Cu(111) (bare) versus SiOCH, represented by methylated amorphous SiO2 with 2.8 Si–CH3 and 1.4 OH per nm², initial uptake of bis(cyclopentadienyl)ruthenium after the inhibitor 3-hexyne (100 Pa; a full layer wherever it stays), p_precursor = 10 Pa | transition-state theory on rev-vdW-DF2//r2SCAN+rVV10 (no better than guessing on published processes) (remark: this method missed its lab check on sticking probabilities; first steps on ideal surfaces, not a film's selectivity; one patch of a glass that a learned potential made; the slab may have a lower form; this approach missed its lab check on selectivity; uptake on Cu(111) is rough; uptake on SiOCH may be too low) | log10 of the uptake rate on Cu(111) over that on SiOCH (150 °C) 14.1 | log10 of the uptake rate on Cu(111) over that on SiOCH (250 °C) -0.2 | log10 of the uptake rate on Cu(111) over that on SiOCH (350 °C) 8.5